First-principles data

We ran rev-vdW-DF2//r2SCAN+rVV10 on Ge(100)-(2×1) with one OH and one H on each dimer (OH all on the same side of the row) and adsorbed BCl3 (coverage 0.78 per nm², reacted: split into BOHCl2 (with OH from the surface, unbound) and Cl (on Ge), 1 B-Cl bond opened) (remark: not checked against measurements; other products may be lower) and found that its reactive adsorption energy from the gas (negative if exothermic) is -1.78 eV. When Sn(NMe2)4 adsorbed on bare Si(100), with buckled dimers (p(2×2)) (coverage 0.85 per nm², reacted: split into SnC6H18N3 (on Si) and C2H6N (on Si), 1 Sn-N bond opened) is calculated with RPBE-D3//r2SCAN+rVV10 (remark: the same calculation in r2SCAN+rVV10 missed its lab check; other products may be lower), the reactive adsorption energy from the gas (negative if exothermic) is -5.40 eV. When SiH3Cl on an a-HfO2 surface with an OH density of 6.7 nm⁻² (coverage 0.84 per nm², reacted: split into SiH3 (on O) and Cl (on Hf), 1 Si-Cl bond opened) is calculated with HSE06-D3//r2SCAN+rVV10 (remark: not checked against measurements; one small patch, and a learned potential made the glass; other products may be lower), the reactive adsorption energy from the gas (negative if exothermic) is -1.55 eV. When SiH2I2 adsorbed on TiN(111) with a full monolayer of NH at the next N lattice sites (coverage 1.08 per nm², reacted: split into SiH2 (on N) and 2 × I (unbound), 2 I-Si bonds opened) is calculated with rev-vdW-DF2 (remark: not checked against measurements; an idealized termination; other products may be lower), the reactive adsorption energy from the gas (negative if exothermic) is -0.93 eV. We ran rev-vdW-DF2 on TiBr4 adsorbed on Ru(0001), with a quarter layer of O in hcp hollows (2×2) (coverage 0.99 per nm², reacted: split into TiBr3 (on O and Ru) and Br (on Ru), 1 Br-Ti bond opened) (remark: not checked against measurements; other products may be lower) and found that its reactive adsorption energy from the gas (negative if exothermic) is -3.21 eV. When butanal adsorbed on amorphous SiO2 with 4.1 Si-CH3 per nm² (coverage 0.69 per nm², reacted: C5H11O (with CH3 from the surface, on Si)) is calculated with RPBE-D3//r2SCAN+rVV10 (remark: not checked against measurements; one small patch, and a learned potential made the glass; other products may be lower), the reactive adsorption energy from the gas (negative if exothermic) is -1.64 eV. We ran rev-vdW-DF2//r2SCAN+rVV10 on SiH4/AlN(10-10), clean surface (coverage 1.08 per nm², reacted: split into SiH3 (on N) and H (on Al), 1 Si-H bond opened) (remark: not checked against measurements; other products may be lower) and found that its reactive adsorption energy from the gas (negative if exothermic) is -2.37 eV. We ran ωB97M-V//r2SCAN+rVV10 on acetylacetone (enol) adsorbed on Si0.5Ge0.5(100)-(2×1), with one H on each dimer atom (coverage 0.82 per nm², reacted: C5H9O2 (with H from the surface, on Si), 1 O-H bond opened and 1 O-H bond formed) (remark: not checked against measurements; one random arrangement of the alloy; other products may be lower) and found that its reactive adsorption energy from the gas (negative if exothermic) is -1.44 eV. We ran rev-vdW-DF2 on Cl2/CoSi2(111), clean surface, Si-Co-Si trilayer termination (coverage 0.91 per nm², reacted: split into 2 × Cl (on Co and Si), 1 Cl-Cl bond opened) (remark: not checked against measurements) and found that its reactive adsorption energy from the gas (negative if exothermic) is -3.79 eV. We ran HSE06-D3//r2SCAN+rVV10 on SiH2(ads) on surface-fluorinated α-phase Al2O3(0001) with 15.3 bridging F per 100 Å² (coverage 0.73 per nm², reacted: SiH2F (with F from the surface, on Al)) (remark: not checked against measurements; other products may be lower) and found that its reactive adsorption energy from the gas (negative if exothermic) is -0.74 eV. When atomic Cl adsorbed on GaN(0001), with three Cl for every four top Ga atoms (coverage 0.95 per nm², reacted: on 1 Ga, Cl came loose from the slab, and in the surface 4 Ga-Cl bonds opened and 1 Ga-Cl bond formed) is calculated with RPBE-D3//r2SCAN+rVV10 (remark: not checked against measurements; the slab has an unscreened polarization field; other products may be lower), the reactive adsorption energy from the gas (negative if exothermic) is -1.13 eV. We ran rev-vdW-DF2 on O2 adsorbed on W(110), with half a layer of O in threefold hollows (2×1) (coverage 0.88 per nm², reacted: split into 2 × O (on W), 1 O-O bond opened) (remark: not checked against measurements; other products may be lower) and found that its reactive adsorption energy from the gas (negative if exothermic) is -7.82 eV. We ran rev-vdW-DF2 on TiCl4 on θ-TaN(0001), clean Ta-terminated slab (coverage 1.12 per nm², reacted: split into TiCl2 (on Ta) and 2 × Cl (on Ta), 2 Ti-Cl bonds opened) (remark: the same calculation in r2SCAN+rVV10 missed its lab check; the surface is metastable, as it has a lower form; other products may be lower) and found that its reactive adsorption energy from the gas (negative if exothermic) is -4.93 eV. When Ti(NMe2)4 adsorbed on Mo(110), with half a layer of O in threefold hollows (2×1) (coverage 0.89 per nm², reacted: split into TiC6H18N3 (on Mo and O) and C2H6N (on Mo), 1 Ti-N bond opened) is calculated with rev-vdW-DF2 (remark: not checked against measurements; other products may be lower), the reactive adsorption energy from the gas (negative if exothermic) is -2.51 eV. When ClF3 on the bare (110) surface of rutile TiO2 (coverage 0.87 per nm², reacted: split into F2Cl (on O) and F (on Ti), 1 Cl-F bond opened) is calculated with rev-vdW-DF2//r2SCAN+rVV10 (remark: not checked against measurements; depends on the slab's thickness; other products may be lower), the reactive adsorption energy from the gas (negative if exothermic) is -1.62 eV. When acetylacetone (enol) adsorbed on bare wurtzite ZnO(10-10) (coverage 0.75 per nm², reacted: split into C5H7O2 (on Zn) and H (on O), 1 O-H bond opened) is calculated with ωB97M-V//r2SCAN+rVV10 (remark: other products may be lower), the reactive adsorption energy from the gas (negative if exothermic) is -2.53 eV.